MACE-MPA-0 (machine-learned potential) predicts that Ru₁₁Si₅ (Pm3̄m) has an enthalpy of formation of -0.16 eV/atom.

MACE-MPA-0 (machine-learned potential) gives In2Ga2S3Se (R3m) (remark: doubtful: it includes the strain energy of another functional's geometry) an enthalpy of formation of -0.56 eV/atom.